When Pb substituting for Si (site 1 of 4) in Si2CGe (Pmc21) (1 in 16) is calculated with optPBE-vdW (remark: doubtful: the cell, or its vacuum, may be too small for this result), the D(E) averaged from about 0.4 eV below to about 0.4 eV above EF is 0.121 states/eV per atom.

We ran HSE06 on iron at the nickel position (FeNi) in Ru2NiCuAl4 (Cm) (on 1 of 4 sublattice sites) and found that its D(E) averaged from about 0.4 eV below to about 0.4 eV above EF is 0.275 states/eV per atom.

We ran r²SCAN-L on a neutral F interstitial in TlIrCrO6 (P312) (27-atom cell) (remark: doubtful) and found that its D(E) averaged from about 0.4 eV below to about 0.4 eV above EF is 0.524 states/eV per atom, its spin polarization near EF is 31.27 %, its total magnetization of the cell is 1.672 μ_B and its maximum atom-resolved spin moment is 1.833 μ_B.

We ran r2SCAN on Cu substituting for Ti in A15 Ti3Ir (Pm-3n) (1 in 24) and found that its D(E) averaged from about 0.4 eV below to about 0.4 eV above EF is 1.151 states/eV per atom.

We ran PBEsol on RuCoNi2Al4 (Pmm2) (remark: doubtful: the average over energy may be far from the value at the Fermi level itself, and can even change the other way) and found that its D(E) averaged from about 0.4 eV below to about 0.4 eV above EF is 0.467 states/eV per atom.

We ran SOGGA on carbon at the nitrogen position (CN) (next to 2 Hf, 3 Sc and 1 Zr) in Sc4Hf3ZrN8 (R-3m) (on 1 of 16 sublattice sites) and found that its D(E) averaged from about 0.4 eV below to about 0.4 eV above EF is 0.213 states/eV per atom.

We ran optB86b-vdW on magnesium at the manganese position (MgMn) in MnFeAs (F-43m) (on 1 of 8 sublattice sites) (remark: doubtful) and found that its D(E) averaged from about 0.4 eV below to about 0.4 eV above EF is 0.842 states/eV per atom, its spin polarization near EF is 76.29 %, its total magnetization of the cell is 11 μ_B and its maximum atom-resolved spin moment is 2.874 μ_B.

We ran r2SCAN on Ir13AuRh2 (Pmma) (middle one of the dopant pairs) and found that its D(E) averaged from about 0.4 eV below to about 0.4 eV above EF is 0.919 states/eV per atom.

We ran r2SCAN on Cu substituting for Ru in Ru2NiB2 (P4/mbm) (1 in 16) and found that its D(E) averaged from about 0.4 eV below to about 0.4 eV above EF is 0.607 states/eV per atom.

We ran HISS on Fe substituting for Pd in A15 V3Pd (Pm-3n) (1 in 8) and found that its D(E) averaged from about 0.4 eV below to about 0.4 eV above EF is 0.689 states/eV per atom.

When Y3PAs2 (C2/m) is calculated with r²SCAN+D3(BJ), the D(E) averaged from about 0.4 eV below to about 0.4 eV above EF is 0.089 states/eV per atom.

We ran vdW-DF2 on LaSc2Zn (P4/mmm) and found that its D(E) averaged from about 0.4 eV below to about 0.4 eV above EF is 1.357 states/eV per atom.

When Co2AgCu2 (P3m1) is calculated with optB88-vdW, the D(E) averaged from about 0.4 eV below to about 0.4 eV above EF is 0.742 states/eV per atom, the spin polarization near EF is -48.98 % and the maximum atom-resolved spin moment is 1.580 μ_B.

We ran r2SCAN on rhenium at the gold position (ReAu) in fluorite-type purple gold (on 1 of 16 sublattice sites) (remark: doubtful) and found that its D(E) averaged from about 0.4 eV below to about 0.4 eV above EF is 0.362 states/eV per atom.

We ran PBEsol on nickel at the platinum position (NiPt) (site 1 of 3) in monoclinic Pt3Si (on 1 of 24 sublattice sites) and found that its D(E) averaged from about 0.4 eV below to about 0.4 eV above EF is 0.352 states/eV per atom.

When HfTi2Ge2 (P4/mbm) is calculated with optB88-vdW, the D(E) averaged from about 0.4 eV below to about 0.4 eV above EF is 0.761 states/eV per atom.

We ran BEEF-vdW on magnesium at the indium position (MgIn) in AuAg3In (R3m) (on 1 of 7 sublattice sites) and found that its D(E) averaged from about 0.4 eV below to about 0.4 eV above EF is 0.312 states/eV per atom.

We ran OFR2 on a neutral calcium monovacancy (VCa) in Ca2Pt6Si3 (P31m) (33 atoms/cell) and found that its D(E) averaged from about 0.4 eV below to about 0.4 eV above EF is 0.406 states/eV per atom.

When delafossite PdCoO2 is calculated with r2SCAN, the D(E) averaged from about 0.4 eV below to about 0.4 eV above EF is 0.173 states/eV per atom.

When In substituting for Bi (5-fold site) in BaAg2Bi2 (Cmme) (1 in 12) is calculated with vdW-DF-C09 (remark: doubtful), the D(E) averaged from about 0.4 eV below to about 0.4 eV above EF is 0.327 states/eV per atom.

We ran optB88-vdW on a neutral La vacancy (next to 4 La and 12 Ni) in La3Ni8Au (Cm) (36-atom cell) and found that its D(E) averaged from about 0.4 eV below to about 0.4 eV above EF is 0.903 states/eV per atom.

When Y3GeTe2 (C2/m) is calculated with HSEsol, the D(E) averaged from about 0.4 eV below to about 0.4 eV above EF is 0.286 states/eV per atom.

We ran PBEsol on a neutral antimony monovacancy (VSb) (next to 6 Hf) in Hf3ZrSb2As2 (P3m1) (32 atoms/cell) and found that its D(E) averaged from about 0.4 eV below to about 0.4 eV above EF is 0.386 states/eV per atom.

When P substituting for B in Mn2B (I4/mcm) (1 in 8) is calculated with r2SCAN, the D(E) averaged from about 0.4 eV below to about 0.4 eV above EF is 0.994 states/eV per atom.